Simulation summary

| crystal | symmetry | case | method | remark | surface energy [J/m²] |
|---|---|---|---|---|---|
| Zr2CoGa | P21/m | (110) surface, 9.1 Å film | HSE06 hybrid DFT | doubtful: it includes the strain energy of another functional's geometry | 2.09 |
| Y3GaSi3 | Imm2 | (010) surface, 10.4 Å film | DFT (PBEsol) | - | 1.68 |